Calculated properties

compound; symmetry; functional; remark; result
Co2FeF6; P42/mnm; HSE06; -; calculated minimum direct band gap 3.54 eV
Ag2WSe4; I-42m; HSE06; -; "calculated minimum direct band gap 2.01 eV; calculated SOC-corrected band gap 1.64 eV; calculated lowest direct energy gap with spin–orbit effects 1.97 eV"
K3CeU2Se6; C2/m; HSE06; -; calculated minimum direct band gap 1.02 eV
Mo9O26; P2/c; HSE06; -; calculated minimum direct band gap 0.53 eV
Na3Sm3HfS8; R-3m; HSE06; 4f levels left out; "calculated minimum direct band gap 2.78 eV; calculated SOC-corrected band gap 2.72 eV; calculated lowest direct energy gap with spin–orbit effects 2.72 eV"
CsCaPdF6; Imma; HSE06; -; calculated minimum direct band gap 3.16 eV
LiCl5; Cm; HSE06; -; "calculated minimum direct band gap 3.49 eV; calculated SOC-corrected band gap 3.39 eV"
RbEuZnS3; Cmcm; HSE06; -; calculated minimum direct band gap 1.34 eV
Mg6PdO8; Fm-3m; HSE06; -; "calculated minimum direct band gap 4.01 eV; calculated SOC-corrected band gap 3.90 eV"
Rb2GaPu3O12; C2/m; r2SCAN; -; "calculated minimum direct band gap 1.01 eV; calculated SOC-corrected band gap 0.70 eV"
BaBi2F12; P1; HSE06; -; "calculated minimum direct band gap 4.68 eV; calculated SOC-corrected band gap 4.66 eV; calculated lowest direct energy gap with spin–orbit effects 4.72 eV"
BaAg2IrF8; P2/m; HSE06; -; calculated minimum direct band gap 1.66 eV